Computed values

With r2SCAN on HSE06 geometries, we obtain for Ga-site Al paired with a Ga vacancy defect in wurtzite GaN [#186] (charge 0, spin 3/2, about Cs symmetry, nucleus: N with 3 Ga at 1.91 to 1.92 Å, 3.49 Å from the atom with the most spin) (remark: in a test radical the isotropic part was over 25% off the all-electron value) an isotropic ¹⁴N hyperfine coupling a of 18.2 MHz and an axial ¹⁴N hyperfine coupling b (A∥ = a + 2b) of 10.3 MHz.

With DD-PBE0 on HSE06 geometries, we obtain for Si-site Ge paired with a N vacancy defect in beta-Si$_3$N$_4$ [#176] (charge 0, spin 1/2, on the N site with 3 Si at a mean 1.73 Å, about Cs symmetry, nucleus: N with 2 Si at 1.72 Å and 1 Ge at 1.95 Å, 3.02 Å from the atom with the most spin) an isotropic ¹⁴N hyperfine coupling a of 18.4 MHz, an axial ¹⁴N hyperfine coupling b (A∥ = a + 2b) of 1.95 MHz, a quadrupole coupling eQVzz/h of ¹⁴N of -2.84 MHz and a net spin on the atom (in its Voronoi cell) of 0.041 electrons.

With DD-PBE0 on HSE06 geometries, we obtain for a C interstitial defect in wurtzite AlN (charge 0, spin 1, about Cs symmetry, nucleus: N with 1 C at 1.31 Å and 2 Al at 1.81 to 1.86 Å, 1.31 Å from the atom with the most spin) (remark: the ground state is unsure) an isotropic ¹⁴N hyperfine coupling a of 7.51 MHz, an axial ¹⁴N hyperfine coupling b (A∥ = a + 2b) of 9.14 MHz, a quadrupole coupling eQVzz/h of ¹⁴N of 1.29 MHz and a net spin on the atom (in its Voronoi cell) of 0.648 electrons.

Calculations on O-site N paired with an O vacancy defect in corundum (Al$_2$O$_3$) (charge 0, spin 1/2, about C1 symmetry, nucleus: N with 4 Al at 1.83 to 1.88 Å, part of the defect, 4.12 Å from the atom with the most spin) with DFT-HSE06 yield an isotropic ¹⁴N hyperfine coupling a of 12.3 MHz, an axial ¹⁴N hyperfine coupling b (A∥ = a + 2b) of 3.17 MHz, a quadrupole coupling eQVzz/h of ¹⁴N of 1.26 MHz, a field-gradient asymmetry η of 0.86, a net spin on the atom (in its Voronoi cell) of 0.063 electrons and a net s spin on the atom (in its PAW sphere) of 0.005 electrons.

Calculations on Si-site Cu in sinoite (Si$_2$N$_2$O) (charge +1, spin 2, about C1 symmetry, nucleus: N with 2 Si at 1.74 to 1.75 Å and 1 Cu at 1.88 Å, 1.88 Å from the atom with the most spin) with DD-PBE0 on HSE06 geometries yield an isotropic ¹⁴N hyperfine coupling a of 12.4 MHz, an axial ¹⁴N hyperfine coupling b (A∥ = a + 2b) of 7.99 MHz, a quadrupole coupling eQVzz/h of ¹⁴N of 3.89 MHz and a net spin on the atom (in its Voronoi cell) of 0.786 electrons.

Calculations on B-site C in cubic BN (charge 0, spin 1/2, about C3v symmetry, nucleus: N with 1 C at 1.46 Å and 3 B at 1.56 to 1.60 Å, 1.46 Å from the atom with the most spin, mean of 3 alike) with r2SCAN on HSE06 geometries (remark: this charge is never the stable one; in a test radical the isotropic part was over 25% off the all-electron value) yield an isotropic ¹⁴N hyperfine coupling a of -3.42 MHz and an axial ¹⁴N hyperfine coupling b (A∥ = a + 2b) of 0.91 MHz.

With DD-PBE0 on HSE06 geometries, we obtain for a N interstitial defect paired with a N interstitial defect in 4H-SiC (4H polytype, charge -1, spin 1/2, about C1 symmetry, nucleus: N with 1 C at 1.38 Å and 3 Si at 1.80 to 2.01 Å, part of the defect and with the most spin) (remark: this charge is never the stable one) an isotropic ¹⁴N hyperfine coupling a of 11.2 MHz, an axial ¹⁴N hyperfine coupling b (A∥ = a + 2b) of 20.7 MHz, a quadrupole coupling eQVzz/h of ¹⁴N of -3.64 MHz and a net spin on the atom (in its Voronoi cell) of 0.352 electrons.

Calculations on O-site N paired with a H interstitial defect in zincite (ZnO) (charge +1, spin 1/2, about Cs symmetry, nucleus: N with 1 H at 1.03 Å and 3 Zn at 1.98 to 2.30 Å, part of the defect and with the most spin) with PBEsol on HSE06 geometries yield an isotropic ¹⁴N hyperfine coupling a of 13.9 MHz, an axial ¹⁴N hyperfine coupling b (A∥ = a + 2b) of 21.5 MHz and a net spin on the atom (in its Voronoi cell) of 0.433 electrons.